the reactant complex of the gas-phase ligand exchange MoCp2Cl2 + AlCl3 → MoCpCl3 + AlCpCl2, singlet
functional: PBE0-D3(BJ)//ωB97X-D3(BJ)
remark: not checked against measurements; spin-contaminated
enthalpy change from the free reactants at 298 K: -155.8 kJ mol⁻¹